Computed values

single gas-phase pair of neutral B and Ta atoms, lowest electronic state found, relative to the separate atoms / scalar-relativistic Hartree-Fock (remark: not checked against measurements; lacks spin-orbit coupling, which matters here) / interatomic potential energy U(r) at r = 1.3 Å 9.818 eV / interatomic potential energy U(r) at r = 1.4 Å 5.802 eV / interatomic potential energy U(r) at r = 1.5 Å 3.181 eV / interatomic potential energy U(r) at r = 1.6 Å 1.548 eV / interatomic potential energy U(r) at r = 1.8 Å -0.768 eV
single gas-phase pair of neutral Mg and Pt atoms, lowest electronic state found, relative to the separate atoms / scalar-relativistic MP2 (remark: not checked against measurements) / interatomic potential energy U(r) at r = 0.6 Å 764.4 eV / interatomic potential energy U(r) at r = 0.7 Å 451.4 eV / interatomic potential energy U(r) at r = 0.8 Å 277.9 eV
single gas-phase pair of neutral Xe and W atoms, lowest electronic state found, relative to the separate atoms / scalar-relativistic LDA (remark: not checked against measurements; lacks spin-orbit coupling, which matters here) / interatomic potential energy U(r) at r = 3.25 Å -0.214 eV
single gas-phase pair of neutral Cd and Ir atoms, lowest electronic state found, relative to the separate atoms / scalar-relativistic MP2 (remark: not checked against measurements; lacks spin-orbit coupling, which matters here) / interatomic potential energy U(r) at r = 1.8 Å 7.601 eV / interatomic potential energy U(r) at r = 2 Å 1.975 eV / interatomic potential energy U(r) at r = 2.2 Å 0.203 eV / interatomic potential energy U(r) at r = 2.4 Å -0.689 eV
single gas-phase pair of neutral Nb and Cs atoms, lowest electronic state found, relative to the separate atoms / scalar-relativistic ωB97M-V (remark: not checked against measurements) / interatomic potential energy U(r) at r = 2.4 Å 0.414 eV / interatomic potential energy U(r) at r = 2.6 Å -0.166 eV / interatomic potential energy U(r) at r = 2.8 Å -0.561 eV
an isolated pair of neutral P and Nb atoms, lowest electronic state found, relative to the separate atoms / scalar-relativistic LDA (remark: not checked against measurements) / interatomic potential energy U(r) at r = 0.2 Å 11172.3 eV / interatomic potential energy U(r) at r = 0.25 Å 6837.4 eV / interatomic potential energy U(r) at r = 0.3 Å 4464.5 eV / interatomic potential energy U(r) at r = 0.35 Å 3088.3 eV / interatomic potential energy U(r) at r = 0.4 Å 2225.2 eV / interatomic potential energy U(r) at r = 0.45 Å 1604.4 eV
single gas-phase pair of neutral P and Hf atoms, lowest electronic state found, relative to the separate atoms / scalar-relativistic CCSD(T) (remark: not checked against measurements) / interatomic potential energy U(r) at r = 0.45 Å 2113.0 eV / interatomic potential energy U(r) at r = 0.5 Å 1522.2 eV / interatomic potential energy U(r) at r = 0.6 Å 827.9 eV / interatomic potential energy U(r) at r = 0.7 Å 486.7 eV / interatomic potential energy U(r) at r = 0.8 Å 302.6 eV
single gas-phase pair of neutral Cr and Pb atoms, lowest electronic state found, relative to the separate atoms / scalar-relativistic r2SCAN (remark: not checked against measurements) / interatomic potential energy U(r) at r = 0.3 Å 10864.1 eV / interatomic potential energy U(r) at r = 0.35 Å 7212.3 eV / interatomic potential energy U(r) at r = 0.4 Å 4921.7 eV / interatomic potential energy U(r) at r = 0.45 Å 3480.7 eV / interatomic potential energy U(r) at r = 0.5 Å 2531.6 eV / interatomic potential energy U(r) at r = 0.6 Å 1388.2 eV
an isolated pair of neutral O and Co atoms, lowest electronic state found, relative to the separate atoms / scalar-relativistic Hartree-Fock (remark: not checked against measurements) / interatomic potential energy U(r) at r = 0.4 Å 869.7 eV / interatomic potential energy U(r) at r = 0.45 Å 604.7 eV / interatomic potential energy U(r) at r = 0.5 Å 422.5 eV / interatomic potential energy U(r) at r = 0.6 Å 216.0 eV / interatomic potential energy U(r) at r = 0.7 Å 118.5 eV / interatomic potential energy U(r) at r = 0.8 Å 69.50 eV
single gas-phase pair of neutral P and Xe atoms, lowest electronic state found, relative to the separate atoms / scalar-relativistic r2SCAN (remark: not checked against measurements) / interatomic potential energy U(r) at r = 1.2 Å 77.12 eV / interatomic potential energy U(r) at r = 1.3 Å 53.64 eV / interatomic potential energy U(r) at r = 1.4 Å 36.93 eV / interatomic potential energy U(r) at r = 1.5 Å 25.24 eV / interatomic potential energy U(r) at r = 1.6 Å 17.18 eV / interatomic potential energy U(r) at r = 1.8 Å 8.002 eV
As–As pair (neutral atoms, isolated), lowest electronic state found, relative to the separate atoms / scalar-relativistic Hartree-Fock (remark: not checked against measurements) / interatomic potential energy U(r) at r = 2 Å -0.592 eV
an isolated pair of neutral Rh and Ta atoms, lowest electronic state found, relative to the separate atoms / scalar-relativistic r2SCAN (remark: not checked against measurements; lacks spin-orbit coupling, which matters here) / interatomic potential energy U(r) at r = 1.1 Å 130.6 eV / interatomic potential energy U(r) at r = 1.2 Å 77.62 eV / interatomic potential energy U(r) at r = 1.3 Å 44.75 eV / interatomic potential energy U(r) at r = 1.4 Å 24.36 eV / interatomic potential energy U(r) at r = 1.5 Å 11.83 eV / interatomic potential energy U(r) at r = 1.6 Å 4.236 eV
single gas-phase pair of neutral V and Se atoms, lowest electronic state found, relative to the separate atoms / scalar-relativistic MP2 (remark: not checked against measurements) / interatomic potential energy U(r) at r = 1.6 Å 3.715 eV / interatomic potential energy U(r) at r = 1.8 Å -1.434 eV / interatomic potential energy U(r) at r = 2 Å -3.118 eV
single gas-phase pair of neutral Cu and Se atoms, lowest electronic state found, relative to the separate atoms / scalar-relativistic LDA (remark: not checked against measurements) / interatomic potential energy U(r) at r = 1.2 Å 34.28 eV / interatomic potential energy U(r) at r = 1.3 Å 19.84 eV / interatomic potential energy U(r) at r = 1.4 Å 10.71 eV / interatomic potential energy U(r) at r = 1.5 Å 4.888 eV / interatomic potential energy U(r) at r = 1.6 Å 1.205 eV / interatomic potential energy U(r) at r = 1.8 Å -2.435 eV
an isolated pair of neutral K and Y atoms, lowest electronic state found, relative to the separate atoms / scalar-relativistic CCSD(T) (remark: not checked against measurements) / interatomic potential energy U(r) at r = 0.4 Å 2604.4 eV / interatomic potential energy U(r) at r = 0.45 Å 1847.4 eV / interatomic potential energy U(r) at r = 0.5 Å 1351.8 eV / interatomic potential energy U(r) at r = 0.6 Å 789.1 eV / interatomic potential energy U(r) at r = 0.7 Å 496.9 eV / interatomic potential energy U(r) at r = 0.8 Å 322.6 eV
single gas-phase pair of neutral Ru and Ag atoms, lowest electronic state found, relative to the separate atoms / scalar-relativistic PBE0 (remark: not checked against measurements) / interatomic potential energy U(r) at r = 0.35 Å 8231.1 eV / interatomic potential energy U(r) at r = 0.4 Å 5637.3 eV / interatomic potential energy U(r) at r = 0.45 Å 4017.8 eV / interatomic potential energy U(r) at r = 0.5 Å 2964.9 eV / interatomic potential energy U(r) at r = 0.6 Å 1694.0 eV / interatomic potential energy U(r) at r = 0.7 Å 980.1 eV
single gas-phase pair of neutral Na and S atoms, lowest electronic state found, relative to the separate atoms / scalar-relativistic ωB97M-V (remark: not checked against measurements) / interatomic potential energy U(r) at r = 0.125 Å 9076.4 eV / interatomic potential energy U(r) at r = 0.15 Å 6691.4 eV / interatomic potential energy U(r) at r = 0.2 Å 3940.7 eV / interatomic potential energy U(r) at r = 0.25 Å 2478.8 eV / interatomic potential energy U(r) at r = 0.3 Å 1648.9 eV / interatomic potential energy U(r) at r = 0.35 Å 1156.4 eV
an isolated pair of neutral Be and Cl atoms, lowest electronic state found, relative to the separate atoms / scalar-relativistic LDA (remark: not checked against measurements) / interatomic potential energy U(r) at r = 0.07 Å 8839.1 eV / interatomic potential energy U(r) at r = 0.1 Å 5256.5 eV / interatomic potential energy U(r) at r = 0.125 Å 3703.8 eV / interatomic potential energy U(r) at r = 0.15 Å 2747.5 eV / interatomic potential energy U(r) at r = 0.2 Å 1680.1 eV / interatomic potential energy U(r) at r = 0.25 Å 1113.8 eV
single gas-phase pair of neutral F and Pt atoms, lowest electronic state found, relative to the separate atoms / scalar-relativistic PBE0 (remark: not checked against measurements) / interatomic potential energy U(r) at r = 0.25 Å 6740.7 eV / interatomic potential energy U(r) at r = 0.3 Å 4333.2 eV / interatomic potential energy U(r) at r = 0.35 Å 2892.8 eV / interatomic potential energy U(r) at r = 0.4 Å 2009.2 eV / interatomic potential energy U(r) at r = 0.45 Å 1437.3 eV / interatomic potential energy U(r) at r = 0.5 Å 1044.9 eV
single gas-phase pair of neutral Al and Ge atoms, lowest electronic state found, relative to the separate atoms / scalar-relativistic r2SCAN (remark: not checked against measurements) / interatomic potential energy U(r) at r = 0.5 Å 828.0 eV / interatomic potential energy U(r) at r = 0.6 Å 484.8 eV / interatomic potential energy U(r) at r = 0.7 Å 281.1 eV / interatomic potential energy U(r) at r = 0.8 Å 165.6 eV / interatomic potential energy U(r) at r = 0.9 Å 101.7 eV / interatomic potential energy U(r) at r = 1 Å 65.34 eV
single gas-phase pair of neutral N and O atoms, lowest electronic state found, relative to the separate atoms / scalar-relativistic Hartree-Fock (remark: not checked against measurements) / interatomic potential energy U(r) at r = 0.25 Å 867.5 eV / interatomic potential energy U(r) at r = 0.3 Å 601.9 eV / interatomic potential energy U(r) at r = 0.35 Å 432.2 eV / interatomic potential energy U(r) at r = 0.4 Å 306.8 eV / interatomic potential energy U(r) at r = 0.45 Å 215.6 eV / interatomic potential energy U(r) at r = 0.5 Å 150.1 eV
an isolated pair of neutral B and Pd atoms, lowest electronic state found, relative to the separate atoms / scalar-relativistic LDA (remark: not checked against measurements) / interatomic potential energy U(r) at r = 0.125 Å 10501.0 eV / interatomic potential energy U(r) at r = 0.15 Å 7612.5 eV / interatomic potential energy U(r) at r = 0.2 Å 4496.0 eV / interatomic potential energy U(r) at r = 0.25 Å 2865.6 eV / interatomic potential energy U(r) at r = 0.3 Å 1884.9 eV / interatomic potential energy U(r) at r = 0.35 Å 1279.6 eV
single gas-phase pair of neutral Rb and Tc atoms, lowest electronic state found, relative to the separate atoms / scalar-relativistic Hartree-Fock (remark: not checked against measurements) / interatomic potential energy U(r) at r = 0.3 Å 9788.7 eV / interatomic potential energy U(r) at r = 0.4 Å 4648.1 eV / interatomic potential energy U(r) at r = 0.45 Å 3331.2 eV / interatomic potential energy U(r) at r = 0.5 Å 2375.0 eV / interatomic potential energy U(r) at r = 0.6 Å 1306.6 eV / interatomic potential energy U(r) at r = 0.7 Å 784.9 eV
single gas-phase pair of neutral Kr and Hf atoms, lowest electronic state found, relative to the separate atoms / scalar-relativistic r2SCAN (remark: not checked against measurements; lacks spin-orbit coupling, which matters here) / interatomic potential energy U(r) at r = 3 Å 0.199 eV / interatomic potential energy U(r) at r = 3.25 Å 0.109 eV / interatomic potential energy U(r) at r = 3.5 Å 0.068 eV
single gas-phase pair of neutral Cl and I atoms, lowest electronic state found, relative to the separate atoms / scalar-relativistic LDA (remark: not checked against measurements) / interatomic potential energy U(r) at r = 0.6 Å 950.1 eV / interatomic potential energy U(r) at r = 0.7 Å 569.2 eV / interatomic potential energy U(r) at r = 0.8 Å 358.9 eV / interatomic potential energy U(r) at r = 0.9 Å 238.2 eV / interatomic potential energy U(r) at r = 1 Å 160.5 eV / interatomic potential energy U(r) at r = 1.1 Å 108.7 eV
single gas-phase pair of neutral Be and V atoms, lowest electronic state found, relative to the separate atoms / scalar-relativistic MP2 (remark: not checked against measurements) / interatomic potential energy U(r) at r = 0.07 Å 11605.4 eV / interatomic potential energy U(r) at r = 0.1 Å 6848.9 eV / interatomic potential energy U(r) at r = 0.125 Å 4820.2 eV / interatomic potential energy U(r) at r = 0.15 Å 3567.8 eV / interatomic potential energy U(r) at r = 0.2 Å 2127.0 eV / interatomic potential energy U(r) at r = 0.25 Å 1345.0 eV
an isolated pair of neutral Cl and As atoms, lowest electronic state found, relative to the separate atoms / scalar-relativistic r2SCAN (remark: not checked against measurements) / interatomic potential energy U(r) at r = 0.2 Å 10481.5 eV / interatomic potential energy U(r) at r = 0.25 Å 6444.1 eV / interatomic potential energy U(r) at r = 0.3 Å 4166.0 eV / interatomic potential energy U(r) at r = 0.35 Å 2835.2 eV / interatomic potential energy U(r) at r = 0.4 Å 2021.4 eV / interatomic potential energy U(r) at r = 0.45 Å 1491.5 eV
single gas-phase pair of neutral Sc and Ti atoms, lowest electronic state found, relative to the separate atoms / scalar-relativistic CCSD(T) (remark: not checked against measurements; less sure, as one determinant describes the pair poorly) / interatomic potential energy U(r) at r = 2 Å 0.329 eV
an isolated pair of neutral Si and K atoms, lowest electronic state found, relative to the separate atoms / scalar-relativistic CCSD(T) (remark: not checked against measurements) / interatomic potential energy U(r) at r = 0.45 Å 885.2 eV / interatomic potential energy U(r) at r = 0.5 Å 658.1 eV / interatomic potential energy U(r) at r = 0.6 Å 392.5 eV / interatomic potential energy U(r) at r = 0.7 Å 254.9 eV / interatomic potential energy U(r) at r = 0.8 Å 175.8 eV / interatomic potential energy U(r) at r = 0.9 Å 122.9 eV
an isolated pair of neutral Al and Kr atoms, lowest electronic state found, relative to the separate atoms / scalar-relativistic Hartree-Fock (remark: not checked against measurements) / interatomic potential energy U(r) at r = 1.1 Å 70.97 eV / interatomic potential energy U(r) at r = 1.2 Å 50.28 eV / interatomic potential energy U(r) at r = 1.3 Å 35.40 eV / interatomic potential energy U(r) at r = 1.4 Å 24.86 eV / interatomic potential energy U(r) at r = 1.5 Å 17.51 eV / interatomic potential energy U(r) at r = 1.6 Å 12.41 eV
single gas-phase pair of neutral Ca and Cu atoms, lowest electronic state found, relative to the separate atoms / scalar-relativistic CCSD(T) (remark: not checked against measurements) / interatomic potential energy U(r) at r = 0.25 Å 6609.1 eV / interatomic potential energy U(r) at r = 0.3 Å 4242.3 eV / interatomic potential energy U(r) at r = 0.35 Å 2864.1 eV / interatomic potential energy U(r) at r = 0.4 Å 2027.9 eV / interatomic potential energy U(r) at r = 0.45 Å 1484.7 eV / interatomic potential energy U(r) at r = 0.5 Å 1083.9 eV
an isolated pair of neutral Sc and As atoms, lowest electronic state found, relative to the separate atoms / scalar-relativistic ωB97M-V (remark: not checked against measurements) / interatomic potential energy U(r) at r = 0.25 Å 7591.7 eV / interatomic potential energy U(r) at r = 0.3 Å 4930.0 eV / interatomic potential energy U(r) at r = 0.35 Å 3389.7 eV / interatomic potential energy U(r) at r = 0.4 Å 2430.6 eV / interatomic potential energy U(r) at r = 0.45 Å 1723.9 eV / interatomic potential energy U(r) at r = 0.5 Å 1230.8 eV